Computed values

Within HSE06-D3(BJ) on r²SCAN+rVV10 geometries, a bilayer of GaSe-type Ga2SeTe (Se-Ga-Ga-Te from the bottom) in AbbA AccA stacking (sites lettered from the bottom, anions in capitals) (remark: not checked against measurements; sensitive to the layer spacing, which this method didn't relax) is found to have an energy referenced to the AbbA BaaB stacking configuration of 121.61 meV per unit cell.